Pd4Pt2AlIn (space group I4/mmm) / PBEsol / density of electronic states g(E) within roughly 0.4 eV on either side of the Fermi level: 0.749 states/eV per atom / Hill-averaged shear modulus G_H: 63.60 GPa / polycrystalline Young's modulus (Hill): 172.6 GPa / highest Γ-point phonon frequency of the simulation cell: 230.5 cm-1 / enthalpy of mixing ΔH_mix from the Fm-3m end members Pd6AlIn and Pt6AlIn: -2.408 meV/atom / VRH Poisson's ratio: 0.357
IrGe (space group Pnma), (110) surface plane, 9.0 Å thin film / r2SCAN / surface energy per unit area: 1.9 J m⁻²
Ti3Co5 (space group Pbam), neutral Ti vacancy (10-fold site), 32-atom cell / r²SCAN+rVV10 (remark: doubtful) / density of electronic states g(E) within roughly 0.4 eV on either side of the Fermi level: 0.678 states/eV per atom / degree of spin polarisation around E_F: -7.23 % / total magnetic moment per cell: 17.82 μB / highest spin magnetic moment among all atomic sites: 2.154 μB
ZrP2O7 (space group Pnnm), (001) surface plane, 5.4 Å thin film / HSE03 / calculated lowest direct band-gap energy E_dir: 4.990 eV
Ba5Ca (space group Amm2) / LDA (remark: doubtful: it relaxed to a cell whose proportions differ from the given one's by over 8%) / cell volume per atom: 46 A^3/atom
Ag3MnF7, (010)-oriented film, ~11 Å thick, indexed on the ordered crystal's axes, outermost Ag replaced by Na / PBEsol / calculated energy gap: 1.2 eV
Sr6N2BiSb (space group Fm-3m), neutral Sr vacancy, 30-atom cell, from the pure elements / MACE-MPA-0 (machine-learned potential) / formation energy: 2.4 eV
HgZn3Se4 (space group P3m1) / PET-OMAD-S (machine-learned potential) / enthalpy of formation: -0.5 eV/atom